First-principles data

Q: What does r²SCAN+rVV10 with HSE06 band edges give for Fd-3m C(100)/R-3m CdCN<sub>2</sub>(01-12)?
A: The VBO (C − CdCN<sub>2</sub>) is -0.264 eV and the CBO (C − CdCN<sub>2</sub>) is 1.44 eV.

Task: estimate the r²SCAN+rVV10 with HSE06 band edges result for Fm-3m ScN(100) on C2/c Nb2O5(111).
Answer: VBO (ScN − Nb<sub>2</sub>O<sub>5</sub>) 2.76 eV and CBO (ScN − Nb<sub>2</sub>O<sub>5</sub>) -0.420 eV

Task: estimate the r²SCAN+rVV10 with HSE06 band edges result for P-3m1 MgBr<sub>2</sub>(0001)/R-3m MgAl<sub>2</sub>Se<sub>4</sub>(0001), coincidence cell 2.
Answer: VBO (MgBr<sub>2</sub> − MgAl<sub>2</sub>Se<sub>4</sub>) -2.54 eV and CBO (MgBr<sub>2</sub> − MgAl<sub>2</sub>Se<sub>4</sub>) 0.958 eV

Task: estimate the r²SCAN+rVV10 with HSE06 band edges result for Pm-3m SrTiO<sub>3</sub>(110)/P2<sub>1</sub>/c LaTaO<sub>4</sub>(100).
Answer: VBO (SrTiO<sub>3</sub> − LaTaO<sub>4</sub>) 0.110 eV and CBO (SrTiO<sub>3</sub> − LaTaO<sub>4</sub>) -1.55 eV

Q: What does r²SCAN+rVV10 with HSE06 band edges give for Fm-3m RbCl(100)/F-43m ZnTe(110)?
A: The VBO (RbCl − ZnTe) is -2.62 eV and the CBO (RbCl − ZnTe) is 1.64 eV.

Task: estimate the r²SCAN+rVV10 with HSE06 band edges result for P6<sub>3</sub>mc ZnO(11-20)/C2/m NiPS<sub>3</sub>(001).
Answer: VBO (ZnO − NiPS<sub>3</sub>) 0.134 eV and CBO (ZnO − NiPS<sub>3</sub>) -0.337 eV

Task: estimate the r²SCAN+rVV10 with HSE06 band edges result for Fm-3m KBr(110)/R-3m KNdTe<sub>2</sub>(10-14), coincidence cell 2 (remark: 4f levels left out).
Answer: VBO (KBr − KNdTe<sub>2</sub>) -2.62 eV and CBO (KBr − KNdTe<sub>2</sub>) 1.31 eV

Task: estimate the r²SCAN+rVV10 with HSE06 band edges result for Fm-3m SrO(100)/I4mm Pb<sub>2</sub>ZrTiO<sub>6</sub>(110) [perovskite (100)].
Answer: VBO (SrO − Pb<sub>2</sub>ZrTiO<sub>6</sub>) -0.913 eV

Task: estimate the r²SCAN+rVV10 with HSE06 band edges result for P4<sub>2</sub>/ncm AuBr(001)/P2<sub>1</sub>/c ZrO<sub>2</sub>(111).
Answer: VBO (AuBr − ZrO<sub>2</sub>) 1.80 eV and CBO (AuBr − ZrO<sub>2</sub>) -0.898 eV

Q: What does r²SCAN+rVV10 with HSE06 band edges give for F-43m GaAs(110)/P-43m Cu<sub>3</sub>VSe<sub>4</sub>(110)?
A: The VBO (GaAs − Cu<sub>3</sub>VSe<sub>4</sub>) is 0.169 eV and the CBO (GaAs − Cu<sub>3</sub>VSe<sub>4</sub>) is -0.222 eV.

Q: What does r²SCAN+rVV10 with HSE06 band edges give for Pcca BiGaO3(100) on I-42m Zr3GeO8(001)?
A: The VBO (BiGaO<sub>3</sub> − Zr<sub>3</sub>GeO<sub>8</sub>) is 0.726 eV and the CBO (BiGaO<sub>3</sub> − Zr<sub>3</sub>GeO<sub>8</sub>) is -2.05 eV.

Q: What does r²SCAN+rVV10 with HSE06 band edges give for Fm-3m NaCl(100)/P4/nmm NdOBr(001) (remark: 4f levels left out)?
A: The VBO (NaCl − NdOBr) is -0.161 eV and the CBO (NaCl − NdOBr) is 1.03 eV.

Q: What does r²SCAN+rVV10 with HSE06 band edges give for R-3c AlF<sub>3</sub>(01-12)/P3<sub>1</sub>21 BeF<sub>2</sub>(10-10)?
A: The VBO (AlF<sub>3</sub> − BeF<sub>2</sub>) is 0.160 eV and the CBO (AlF<sub>3</sub> − BeF<sub>2</sub>) is -0.159 eV.

Q: What does r²SCAN+rVV10 with HSE06 band edges give for Fm-3m NaCl(110) on I41/amd HfSiO4(101)?
A: The VBO (NaCl − HfSiO<sub>4</sub>) is -0.0311 eV and the CBO (NaCl − HfSiO<sub>4</sub>) is -0.636 eV.

Q: What does r²SCAN+rVV10 with HSE06 band edges give for F-43m CuBr(110)/P-4m2 AlInP<sub>2</sub>(112) [zincblende (110)], coincidence cell 2?
A: The VBO (CuBr − AlInP<sub>2</sub>) is -0.0891 eV and the CBO (CuBr − AlInP<sub>2</sub>) is -0.0888 eV.

Task: estimate the r²SCAN+rVV10 with HSE06 band edges result for Fm-3m PbF<sub>2</sub>(111)/P-3m1 Ge<sub>2</sub>Sb<sub>2</sub>Te<sub>5</sub>(0001).
Answer: VBO (PbF<sub>2</sub> − Ge<sub>2</sub>Sb<sub>2</sub>Te<sub>5</sub>) -2.60 eV and CBO (PbF<sub>2</sub> − Ge<sub>2</sub>Sb<sub>2</sub>Te<sub>5</sub>) 2.49 eV

Task: estimate the r²SCAN+rVV10 with HSE06 band edges result for Fm-3m NaF(100)/R-3m RbPrSe<sub>2</sub>(0001), coincidence cell 3 (remark: 4f levels left out).
Answer: VBO (NaF − RbPrSe<sub>2</sub>) -5.71 eV and CBO (NaF − RbPrSe<sub>2</sub>) 0.612 eV

Task: estimate the r²SCAN+rVV10 with HSE06 band edges result for Fm-3m RbBr(100)/R-3c IrF<sub>3</sub>(10-14), coincidence cell 2.
Answer: VBO (RbBr − IrF<sub>3</sub>) -1.87 eV and CBO (RbBr − IrF<sub>3</sub>) 0.258 eV

Task: estimate the r²SCAN+rVV10 with HSE06 band edges result for Pnma CaTiO3(010) on Cmm2 V2MoO8(010).
Answer: VBO (CaTiO<sub>3</sub> − V<sub>2</sub>MoO<sub>8</sub>) -0.671 eV and CBO (CaTiO<sub>3</sub> − V<sub>2</sub>MoO<sub>8</sub>) 1.31 eV

Task: estimate the r²SCAN+rVV10 with HSE06 band edges result for F-43m ZnSe(110)/F-43m AlP(110).
Answer: VBO (ZnSe − AlP) 0.0346 eV and CBO (ZnSe − AlP) 0.111 eV

Task: estimate the r²SCAN+rVV10 with HSE06 band edges result for C2/m Ga<sub>2</sub>O<sub>3</sub>(100)/F-43m AlAs(110).
Answer: VBO (Ga<sub>2</sub>O<sub>3</sub> − AlAs) -3.03 eV and CBO (Ga<sub>2</sub>O<sub>3</sub> − AlAs) -0.845 eV

Task: estimate the r²SCAN+rVV10 with HSE06 band edges result for Pnma PbCl2(001) on P63mc CdSe(11-20), fit 3.
Answer: VBO (PbCl<sub>2</sub> − CdSe) -1.25 eV and CBO (PbCl<sub>2</sub> − CdSe) 1.55 eV

Task: estimate the r²SCAN+rVV10 with HSE06 band edges result for I4<sub>1</sub>/amd ScPO<sub>4</sub>(100)/Pbcn MgTe<sub>2</sub>O<sub>5</sub>(110).
Answer: VBO (ScPO<sub>4</sub> − MgTe<sub>2</sub>O<sub>5</sub>) -2.10 eV and CBO (ScPO<sub>4</sub> − MgTe<sub>2</sub>O<sub>5</sub>) 1.34 eV

Task: estimate the r²SCAN+rVV10 with HSE06 band edges result for Fm-3m KCl(110)/F-43m ZnS(110).
Answer: VBO (KCl − ZnS) -1.34 eV and CBO (KCl − ZnS) 1.85 eV

Q: What does r²SCAN+rVV10 with HSE06 band edges give for Fm-3m LiF(100) on P21/c La2Si2O7(001)?
A: The VBO (LiF − La<sub>2</sub>Si<sub>2</sub>O<sub>7</sub>) is -2.94 eV and the CBO (LiF − La<sub>2</sub>Si<sub>2</sub>O<sub>7</sub>) is 1.96 eV.

Task: estimate the r²SCAN+rVV10 with HSE06 band edges result for Fm-3m KF(100)/Fm-3m NaF(100).
Answer: VBO (KF − NaF) 0.184 eV and CBO (KF − NaF) -0.252 eV

Q: What does r²SCAN+rVV10 with HSE06 band edges give for P6<sub>3</sub>mc ZnO(0001)B/Fm-3m Li<sub>2</sub>O(111), coincidence cell 2?
A: The VBO (ZnO − Li<sub>2</sub>O) is -1.14 eV and the CBO (ZnO − Li<sub>2</sub>O) is -5.29 eV.

Q: What does r²SCAN+rVV10 with HSE06 band edges give for Fm-3m BaF<sub>2</sub>(111)/Fm-3m K<sub>2</sub>S(111)?
A: The VBO (BaF<sub>2</sub> − K<sub>2</sub>S) is -4.55 eV and the CBO (BaF<sub>2</sub> − K<sub>2</sub>S) is 0.925 eV.

Q: What does r²SCAN+rVV10 with HSE06 band edges give for F-43m ZnTe(110)/Fm-3m SrSe(100)?
A: The VBO (ZnTe − SrSe) is 0.508 eV and the CBO (ZnTe − SrSe) is -0.398 eV.

Q: What does r²SCAN+rVV10 with HSE06 band edges give for F-43m GaAs(111)B/R-3m MgAl<sub>2</sub>Se<sub>4</sub>(0001)?
A: The VBO (GaAs − MgAl<sub>2</sub>Se<sub>4</sub>) is 1.78 eV and the CBO (GaAs − MgAl<sub>2</sub>Se<sub>4</sub>) is 1.12 eV.

Q: What does r²SCAN+rVV10 with HSE06 band edges give for Cmc21 Ca3Ti2O7(100) on F-43m SiGe(110)?
A: The VBO (Ca<sub>3</sub>Ti<sub>2</sub>O<sub>7</sub> − SiGe) is -3.72 eV and the CBO (Ca<sub>3</sub>Ti<sub>2</sub>O<sub>7</sub> − SiGe) is -0.695 eV.

Q: What does r²SCAN+rVV10 with HSE06 band edges give for Pnma Sr2Sn(100) on P42/nmc ZrO2(001)?
A: The VBO (Sr<sub>2</sub>Sn − ZrO<sub>2</sub>) is 5.53 eV and the CBO (Sr<sub>2</sub>Sn − ZrO<sub>2</sub>) is 0.364 eV.